compound, symmetry, case, theory, result
PtCu3, Pm-3m, -1.5% uniaxial deformation along [110], DFT-PBEsol, electronic DOS in a window of about ±0.2 eV centered on the Fermi energy 0.472 states/eV per atom; E_strained − E_unstrained 1.623 meV/atom; tension-positive uniaxial stress -2.852 GPa
GeTiSe3, R-3, at 4.5 GPa, DFT (LDA), electronic DOS in a window of about ±0.2 eV centered on the Fermi energy 0.531 states/eV per atom; maximum local spin moment 0.000 Bohr magnetons